First-principles data

C20H14F2N2 [P21/c] by DFT-HSE06 -> calculated energy band gap 2.46 eV
NaMnBr4 [C2/c] by r2SCAN+U+rVV10 -> mdh* 5.8 m_0, valence-band effective DOS at room temperature 3.5e+20 per cm³, energy separation to the next valence band of the same spin 0.00 eV
Cu₂ZnZrS₄ [I4̄2m] by DFT-r2SCAN -> EFG Vzz (Cu) -0.63 ×10²¹ V/m², Cu-site field-gradient asymmetry parameter 0.00, Cu NQCC (absolute value) 3.34 MHz, Cu NQR frequency ν_NQR (highest line) 1.67 MHz, EFG Vzz (Zn) 0.11 ×10²¹ V/m², Zn-site field-gradient asymmetry parameter 0.00
Rb₂MgCrF₆ [I4/mmm] by r2SCAN+U -> average Bader volume of Rb 21.8 Å³, average Bader volume of Mg 4.5 Å³, average Bader volume of Cr 10.1 Å³, average Bader volume of F 13.9 Å³
Rb₂LiLaBr₆ [P2₁/c] by r2SCAN+rVV10 -> electron density-of-states effective mass 33 m_0, conduction-band effective DOS at room temperature 4.7e+21 per cm³, energy distance from the lowest conduction band to the next 0.00 eV, mh* 4.7 m_0, mdh* 9.5 m_0, valence-band effective DOS at room temperature 7.4e+20 per cm³
Zr₂Ti₃In₃ [Immm] by DFT-r2SCAN -> 4d-projected electron count per Zr site in the occupied bands 3.2, centre of gravity of the occupied Zr 4d states with respect to the Fermi energy -1.43 eV, 3d-projected electron count per Ti site in the occupied bands 2.8, centre of gravity of the occupied Ti 3d states with respect to the Fermi energy -1.44 eV, 5s-projected electron count per In site in the occupied bands 1.1, centre of gravity of the occupied In 5s states with respect to the Fermi energy -6.20 eV
RbTl2MoCl8 [P2/m] by r2SCAN+U+rVV10 -> nearest-neighbour bond length d(Mo–Cl) 2.42 Å, nearest-neighbour bond length d(Tl–Cl) 2.82 Å, nearest-neighbour bond length d(Rb–Cl) 3.24 Å
Ti₄V₃Mo₄ [C2/m] by DFT-r2SCAN (remark: metallic, and in good metals electrons carry most of the heat) -> ratio of bulk modulus to shear modulus 2.70, compressional wave velocity 5.75 km s⁻¹, transverse speed of sound 2.86 km s⁻¹, Debye sound velocity vD 3.21 km s⁻¹, Debye temp. 384 K, minimum lattice thermal conductivity 1.0 W m-1 K-1
Hf₄PdN₂ [Cmcm] by DFT-r2SCAN -> EFG Vzz (N) 0.34 ×10²¹ V/m², N-site field-gradient asymmetry parameter 0.85, N NQCC (absolute value) 0.170 MHz, N NQR frequency ν_NQR (highest line) 0.163 MHz
C₁₁H₁₀N₄O₃ [P1̄] by r2SCAN+rVV10 -> stiffness matrix element C11 45.1 GPa, stiffness matrix element C12 18.3 GPa, stiffness matrix element C13 10.9 GPa, stiffness matrix element C22 27.5 GPa, stiffness matrix element C23 18.7 GPa, stiffness matrix element C33 26.1 GPa
Sr₂RhO₃ [Immm] by DFT-r2SCAN -> convex hull distance ΔE_hull 14 meV per atom, E_coh 5.21 eV atom⁻¹, calculated density 6.02 g/cm3
Ca₆Ge₂O [P2₁/c] by r2SCAN shifted to the HSE06 gap -> b-axis refractive index at 589 nm 3.81, n(589 nm) at 56° from the a axis 3.88, refractive index at 21° from [001] at a wavelength of 589 nm 3.88